DFT results

DFT (r2SCAN) predicts that monoclinic (P21/c) Hf0.5Zr0.5O2 with Ti on 25% of the cation sites (stress-free, one quasi-random Hf12Zr12Ti8O64 cell) (remark: not checked against measurements) has a calculated band gap (counting any defect levels) of 3.16 eV.

scalar-relativistic MP2 predicts that an isolated system of one neutral technetium atom and one neutral tellurium atom (lowest electronic state found, relative to the separated-atom limit) (remark: not checked against measurements) has an interaction energy (0.35 Å apart) of 8631.3 eV, an interaction energy (0.4 Å apart) of 5940.7 eV, an interaction energy (0.45 Å apart) of 4279.8 eV, an interaction energy (0.5 Å apart) of 3185.0 eV, an interaction energy (0.6 Å apart) of 1826.5 eV and an interaction energy (0.7 Å apart) of 1051.7 eV.

hybrid DFT (HSE06) gives Fe on Al's site in α-Al2O3 (R-3c) (net spin 3 μB at charge +2 and 2 μB at charge +1) (remark: such values missed their lab check) a relaxation energy (charge +2, from the geometry of charge +1) of 0.84 eV, a Huang Rhys factor (charge +2, from the geometry of charge +1) of 10, an effective phonon energy (charge +2, along the +2/+1 configuration coordinate) of 70 meV, a relaxation energy (charge +1, from the geometry of charge +2) of 0.90 eV, a Huang Rhys factor (charge +1, from the geometry of charge +2) of 10 and an effective phonon energy (charge +1, along the +2/+1 configuration coordinate) of 74 meV.

r²SCAN+rVV10 predicts that Ga(NMe2)3 adsorbed on hydroxylated wurtzite ZnO(0001), with 5.6 bridging OH per nm² (adsorbed as the whole molecule, 0.92 per square nanometre) (remark: the slab has an unscreened polarization field; a bond of the surface opens) has a shortest bond from adsorbate N to surface Zn of 2.07 Å, a shortest bond from adsorbate Ga to surface O of 1.85 Å, a largest change in Ga-N bond length on adsorption of 0.151 Å and a largest change in C-N bond length on adsorption of 0.031 Å.

HSE06 on r²SCAN geometries gives a Ga atom (bonded to 5 O at 1.86 to 2.25 Å) in amorphous InGaZnO4 of low density (5.24 g/cm³) (defect-free, quenched sample 2) (remark: such values missed their lab check; a learned potential made the glass) a quadrupole coupling C_Q of ⁷¹Ga of -11.2 MHz.

r²SCAN-D4/SMD//B3LYP-D4 gives the aqueous oxidation of the Si-H bond of Si(OSiH3)(SiH3)2-H (a cluster model of silicon's native oxide) by H2O2 (3 additional explicit water molecules, 1 M etchant, stepwise oxidation) (remark: this method missed its lab check; in ωB97M-V/SMD it lies below a neighboring minimum, so is no barrier from that side) a Gibbs energy of the first transition state relative to the separated reactants (Si-O forms and 2 H transfers, 25 °C) of 58.5 kJ/mol.

transition-state theory on optB88-vdW//r²SCAN+rVV10 predicts that tetrakis(dimethylamido)zirconium adsorbed on a full inhibitor layer of bis(dimethylamino)dimethylsilane (bound by SiMe2(NMe2)2 + H* → SiC4H12N* + C2H7N; 2.3 per nm²), less one molecule per cell, on hydroxylated monoclinic ZrO2(-111) facet bearing 4.5 bridging OH groups per square nanometer (1.33 nm² supercell, gas pressure 10 Pa) (remark: not checked against measurements; with estimated vibrations) has a log10 of the equilibrium fractional coverage by the intact molecule, ignoring reactions (250 °C) of -2.1.

RPBE ΔSCF on r²SCAN+rVV10 geometries predicts that a surface Cu atom (bonded to 9 Cu, and to Mg of the adsorbate; level with the adsorbate-free surface's top heavy atom; one of 3 alike) beside reacted MgCp2 (split into C5H5Mg (on Cu) and C5H5 (on Cu)) on clean (111) surface of copper (θ = 1.14 nm⁻²) (remark: its lab check passed, but had no case like this; other products may be lower) has a core-level Cu 2p3/2 binding energy (from the Fermi level, calibrated to one measured line) of 932.76 eV and a core-level Cu 2p3/2 binding-energy shift (relative to the substrate's own line) of -0.05 eV.

LDA on rescaled PBEsol geometries gives the (100) surface of Mo (Im-3m) (unreconstructed) (remark: not checked against measurements) a work function of 4.21 eV. Measurements on it find a work function of 4.45 eV (bcc, single crystal, (100) face, clean surface, relative to the tip's average work function, probe-hole field emission microscopy).

LC-ωPBE-D3(BJ)/SMD//B3LYP-D4 gives the aqueous cleavage of the Si-O bond of Si(NH2)2(OH)-OSiH3 (a cluster model of silicon oxynitride) by HF2⁻ (3 further explicit waters, etchant at 1 mol/L, associative path) (remark: this method missed its lab check; probably overstates the barrier, as another protonated group would leave first) a Gibbs energy barrier at 25 °C (largest rise from the reactants or any minimum reached first) of 74.9 kJ/mol and a log10 of the Eyring rate per bond in s⁻¹ (25 °C, 1 mol/L of etchant) of -0.3.

DFT (r2SCAN) predicts that an O atom (bonded to 1 In, 1 Ga and 1 Zn; 2.84 Å from the defect) at an O vacancy holding one H (charge -1; as H on metal; the missing O was bonded to 2 In, 1 Ga and 1 Zn; nearest metals In at 1.5 Å, In at 1.8 Å, In at 2.6 Å, In at 2.8 Å and Ga at 3.4 Å) in non-crystalline In–Ga–Zn oxide with [In]:[Ga]:[Zn] = 2:3:1 (remark: not checked against measurements; a learned potential made the glass; metals trap two of the electrons, and in HSE06 such forms are almost never as stable as charge +1; without the cell's charged background, about 0.2 eV higher per unit of positive charge; with the core hole its sign may differ) has an initial-state O 1s binding-energy shift (relative to its element's mean in the defect-free film) of -0.05 eV and an initial-state O 1s binding-energy shift (relative to the same atom without the defect) of -0.07 eV.

DFT (r2SCAN) predicts that interstitial Ag in monoclinic HfO2 (P21/c) (net spin 0 μB at charge +3 and 1 μB at charge +2) (remark: the host also self-traps holes; such energies were too low in their lab check) has a vertical photoionization energy (hole release from charge +3) of 1.58 eV.